Simulation summary

| Compound | Space group | Functional | Result |
|---|---|---|---|
| tetragonal HfZr$_{2}$Zn$_{2}$ | P4/mbm | DFT-r2SCAN | elastic constant (C11) 171 GPa; elastic constant (C12) 88.3 GPa; elastic constant (C13) 86.9 GPa; elastic constant (C33) 141 GPa; elastic constant (C44) 55.0 GPa; elastic constant (C66) 58.8 GPa |
| trigonal Ba$_{3}$SrTe$_{2}$O$_{9}$ | P$\bar{3}$m1 | DFT-r2SCAN | states at the Fermi level 0.010 per eV per atom |